Computed values

a single Al adatom at a densely packed step edge of Pt(100) was studied in r²SCAN+rVV10 (remark: the program warned about an electronic state), where its adsorption energy difference between the foot of the step and the terrace (step minus terrace, negative if the step is favored) equals -0.190 eV.
a Si vacancy near the interface in a HfO2/SiO2/Si(110) stack (0.6 Å into the Si from interface 4, the lower (110) face of Si against SiO2, at a site bonded to 1 O + 3 Si) was studied in DFT (r2SCAN) (remark: one site in one model; a metastable level in HSE06; includes a wider rearrangement of the stack; not converged with the cell's size; the same calculation in HSE06 missed its lab check), where its (+2/+1) charge transition level above the Si VBM equals 0.06 eV.
CO2/Si-terminated Mo3Si(110) with an O precoverage of 17.0 nm⁻² (1.35 nm² of surface per periodic cell) was studied in RPBE//rev-vdW-DF2 (remark: the same calculation in rev-vdW-DF2 missed its lab check on clean surfaces; the surface itself rearranges; the layer rearranges into a lower form than its reference; an adsorbed state may be short-lived; the layer has a lower arrangement that the search missed; the search may have missed a lower arrangement of the layer; may include a further rebuilding of the surface; it binds differently on the clean surface), where its coverage-induced change in adsorption energy from the clean surface (positive if weaker) equals -0.33 eV.
A Ga atom (bonded to 4 O; 3.50 Å from the defect) at an O vacancy holding one H (charge +1; as H on metal; the missing O was bonded to 1 In and 2 Ga; nearest metals Ga at 1.6 Å, In at 2.5 Å, Ga at 2.8 Å, Ga at 2.8 Å and In at 3.2 Å) in a-InGaZnO (In:Ga:Zn = 2:3:1) was studied in LAK on r²SCAN geometries (remark: such values missed their lab check; a learned potential made the glass; includes a lasting rearrangement of the glass; the sign means little, as η is near 1), where its C_Q(⁷¹Ga) equals 8.7 MHz.
a single interstitial Ni atom in a-TiO2 (Fermi level in the centre of the gap) was studied in PBEsol on r²SCAN geometries (remark: not checked against measurements; a learned potential made the glass), where its thermodynamically stable charge state equals 2 e.
Within PBEsol on r²SCAN geometries, Zr-site Ca (CaZr) in ZrSi2 (Cmcm) (chemical potentials bounded by the elemental phases or spontaneous vacancy formation, competing compounds not considered) (remark: not checked against measurements) is found to have a Ca impurity formation energy in the Zr-rich limit, referenced to bulk Ca of 1.77 eV and a Ca impurity formation energy in the Si-rich limit, referenced to bulk Ca of -0.51 eV.
Rh(CO)* on Si-terminated RhSi(011) (MnP prototype, b < a < c) at a preadsorbed Si coverage of 15.2 nm⁻² (1.58 nm² of surface per periodic cell) was studied in RPBE//rev-vdW-DF2 (remark: the same calculation in rev-vdW-DF2 missed its lab check on clean surfaces), where its E_form using solid Rh and CH4, H2O and H2 gases as references equals 0.53 eV and its coverage-induced change in adsorption energy from the clean surface (positive if weaker) equals -0.99 eV.
The Al–Te complex (AlSi–TeSi) in diamond cubic Si (charge 0, spin 1/2, about C3v symmetry, nucleus: Al with 3 Si at 2.40 Å and 1 Te at 2.69 Å, part of the defect, 4.27 Å from the atom with the most spin) was studied in PBEsol on HSE06 geometries (remark: the cell is far too small for this state; the isotropic part lacks core polarization), where its isotropic component of the aluminum-27 hyperfine interaction equals 6.93 MHz and its ²⁷Al anisotropic hyperfine constant b (A∥ = a + 2b) equals 1.35 MHz.
an H interstitial defect near the Al2O3–Al0.25Ga0.75N(0001) interface (N-face (000-1) Al0.25Ga0.75N/Al2O3 interface 2, 0.9 Å on the Al0.25Ga0.75N side, bonded to 1 N in charge state +1, to 2 Al in charge state -1) was studied in DFT (r2SCAN) (remark: one site in one model; a metastable level in HSE06; the H stays a proton, with its electrons on the stack's own atoms; its depth differs with its charge; the same calculation in HSE06 missed its lab check), where its 0/-1 trap level above the Al0.25Ga0.75N valence band edge equals 1.37 eV.
The band of the Si-O stretch of O bonded to Hf and Si (mixed with the Hf-O stretch of O bonded to Hf and Si; one mode per cell) at the reacting site after the step O-HfCl3* + MeOH → O-HfCl2(OMe)* + HCl (earlier: HfCl4 binds at O-H and loses Cl as HCl) on α-cristobalite SiO2(101) with 4.9 single silanols per nm² (1.6 nm² cell) was studied in rev-vdW-DF2 (remark: the product may have lower forms), where its average bond length for the stretching mode equals 1.623 Å.
The Cu-F complex (substitutional Cu and off-center substitutional F on two Mo sites) in Mo (Im-3m) (108 atoms in the defect-free supercell) was studied in PBEsol on rescaled r²SCAN geometries (remark: the same calculation in r2SCAN missed its lab check on indium's pairs in Cu and Ag; may include binding to the vacancy beside F; the interaction reaches far, so further shells and periodic images may matter), where its E_bind for the most energetically favourable geometry found (positive if bound) equals 0.533 eV.
bond scission in Ta(CH3OH)(CH3O)2(NH2)* to give Ta(CH3O)2(NH2)* and CH3OH* on the N-terminated ε-TaN(10-11) slab was studied in r²SCAN+rVV10//rev-vdW-DF2 (remark: the same calculation in rev-vdW-DF2 missed its lab check), where its transition-state energy relative to the adsorbed reactant equals 0.45 eV.
Within r²SCAN+rVV10, a t-Hf0.5Zr0.5O2 (100) slab in vacuum (P42/nmc, 8 cation layers) (indexed using lattice parameters 3.6, 3.6 and 5.2 Å, alternating planes of hafnium and zirconium, uptake of 1 HCl per 37 Å² cell on each face) (remark: not checked against measurements; sensitive to the arrangement of H; the k-mesh can miss a band edge) is found to have an energy from the valence band maximum to the vacuum level (average of both surfaces) of 8.02 eV, an average electron affinity (EA) of the top and bottom surfaces of 3.46 eV and a computed band-gap energy (counting any surface states) of 4.55 eV.
GaAlAs2 (P-4m2) with S on 6.25% of the As sites (1.4×10²¹ cm⁻³) (ordered alloy, periodic array of neutral dopants, at the undoped r2SCAN lattice, no spin-orbit coupling) was studied in TASK on r²SCAN geometries (remark: the same calculation in HSE06 missed its lab check; the sampled k-points may miss some valleys), where its electron optical mass in the jellium-doped pure host at equal carrier density equals 0.377 m0 and its bare plasma energy of the jellium-doped host at the same electron density equals 2.24 eV.
Y-site Cr (CrY) in trigonal YOF was studied in hybrid DFT (HSE06) (remark: less sure for a partly filled d or f shell; the host's gap may be too narrow; this method missed its lab check), where its (+2/+1) defect level above the top of the valence band equals 1.19 eV, its (+2/+1) defect level below the bottom of the conduction band equals 5.45 eV, its (+1/0) defect level above the top of the valence band equals 2.84 eV, its (+1/0) defect level below the bottom of the conduction band equals 3.79 eV, its (0/−1) defect level above the top of the valence band equals 3.66 eV and its (0/−1) defect level below the bottom of the conduction band equals 2.98 eV.
2D NbOBr2 (monolayer, NbOI2 prototype) (at -1% biaxial strain, uniform polarization reversal at fixed lattice, at the transition state) was studied in r²SCAN+rVV10 (remark: not checked against measurements), where its length of the shortest Nb–O bond at the 6-coordinated Nb site equals 1.86 Å, its largest Nb-O separation within the 6-atom coordination shell of Nb equals 1.97 Å, its length of the shortest Nb–Br bond at the 6-coordinated Nb site equals 2.58 Å and its largest Nb-Br separation within the 6-atom coordination shell of Nb equals 2.67 Å.
An O atom (bonded to 1 Ga and 3 Zn; 3.84 Å from the defect) at interstitial H (charge +1; as a hydroxyl; nearest metals Ga at 2.2 Å, Ga at 2.4 Å, Zn at 2.5 Å, Zn at 2.7 Å and Zn at 2.9 Å) in amorphous ternary oxide containing gallium and zinc in a mole ratio of 1 to 2 was studied in DFT (r2SCAN) (remark: such values missed their lab check; a learned potential made the glass), where its ¹⁷O quadrupole coupling C_Q (eQV_zz/h) equals -2.17 MHz and its EFG asymmetry parameter η equals 0.73.
Within DFT (r2SCAN), Hf-site Au (AuHf) in HfC (Fm-3m) is found to have a QTAIM atomic charge q(Au) of 0.34 e, a local magnetic moment on Au of 0 μB, a V_rel of -0.7 Å^3 and a d_min(Au-C) of 2.34 Å.
Within DFT (r2SCAN), an O atom (bonded to 1 In and 2 Ga; 3.44 Å from the defect) at an O vacancy (charge 0; the missing O was bonded to 1 In and 2 Ga; nearest metals Ga at 1.2 Å, In at 2.2 Å, Ga at 2.6 Å, Ga at 2.8 Å and Ga at 3.5 Å) in amorphous ternary oxide containing indium and gallium in a mole ratio of 1 to 2 (remark: not checked against measurements; a learned potential made the glass; with the core hole its sign may differ) is found to have an initial-state chemical shift of the O 1s binding energy from its mean in the defect-free film of 0.05 eV and an initial-state O 1s core-level binding energy shift relative to the same atom in the defect-free structure of 0.29 eV.
the reaction Ru(CH3)Cp(CO)2* → Ru(CH3)(CO)2* + (Cp)* on Ru(0001) precovered with 6.3 CH3 per nm² (1.59 nm² cell) was studied in harmonic transition-state theory on RPBE//rev-vdW-DF2 (remark: the layer rearranges into a higher form than its reference, and a lower one may exist; the search may have missed a lower arrangement of the layer; a lower path may have been missed; only an estimate, as no saddle converged; may be too fast, as any rise to the separated fragments isn't counted), where its log10(reaction probability per collision from the gas) at 300 °C, site blocking by the layer ignored equals -37.2.
Re on Al's site in α-Al2O3 (R-3c) (charge +2, spin 1, about C1 symmetry, nucleus: O with 3 Al at 1.88 to 2.05 Å and 1 Re at 1.95 Å, 1.95 Å from the atom with the most spin) was studied in r²SCAN on HSE06 geometries, where its oxygen-17 quadrupole coupling constant (QCC) equals -2.93 MHz and its spin-up minus spin-down electron count in the atom's Voronoi cell equals 0.132 electrons.
Within rev-vdW-DF2//r²SCAN+rVV10, MgCp2 adsorbed on bare In0.5Ga0.5As(110) (coverage 0.69 per nm², intact) (remark: the same calculation in r2SCAN+rVV10 missed its lab check; partly dissociated, with a bond stretched by over 18%; the alloy is an ordered stand-in) is found to have a ΔE_ads (negative means binding) of -0.81 eV.
an O vacancy near the interface of amorphous La2O3 on amorphous SiO2 (3.1 Å into the amorphous La2O3 from interface 1, at a site bonded to 4 La) was studied in hybrid DFT (HSE06) (remark: one site in one model; one charge is only metastable; the glass itself may hold the carrier; not converged with the cell's size; a charge may be bound only by the small cell; this method missed its lab check), where its thermodynamic transition level ε(-1/-2) relative to the valence band maximum of amorphous La2O3 equals 4.78 eV, its EC − Et (-1/-2, a-La2O3) equals -0.06 eV, its thermodynamic transition level ε(-1/-2) relative to the valence band maximum of amorphous SiO2 equals 6.89 eV and its EC − Et (-1/-2, a-SiO2) equals 0.58 eV.
Within DD-r²SCAN, Ga-site Re (ReGa) in zinc blende GaP (net magnetization 0 μB (q = 0), 1 μB (q = -1)) (remark: such values missed their lab check) is found to have a relaxation energy in charge state 0, from the equilibrium geometry of charge state -1 of 0.17 eV, a S (q = 0, from the q = -1 geometry) of 9.0, an effective phonon energy ħΩ in charge state 0, along the 0/-1 configuration coordinate of 17 meV, a relaxation energy in charge state -1, from the equilibrium geometry of charge state 0 of 0.16 eV, a S (q = -1, from the q = 0 geometry) of 8.6 and an effective phonon energy ħΩ in charge state -1, along the 0/-1 configuration coordinate of 17 meV.